When CuGaTe$_2$ in P$\bar{4}$2c is calculated with r2SCAN+rVV10, the crystallographic density D$_x$ is 6.00 g/cm³, the energy above the convex hull of competing phases is -17 meV per atom and the crystal binding energy relative to isolated atoms is 3.36 eV atom⁻¹. Experimentally, CuGaTe2 (I-42d) has a cohesive energy of 3.239 eV per atom (heat of atomization). Experimentally, CuGaTe2 (chalcopyrite, I-42d) has a density of 5.99 g/cm³.